rev-vdW-DF2 run on reaction MoCpCl2* → MoCpCl* + Cl* on Mo(110) (remark: the saddle has no imaginary mode on a rigid slab; the saddle is mainly another motion than the bond's breaking) finished: Mo-Cl distance in the transition state (breaking bond) = 2.58 Å, net Bader charge on the adsorbate in the transition state = -0.97 e, zero-point correction to the forward barrier = -0.01 eV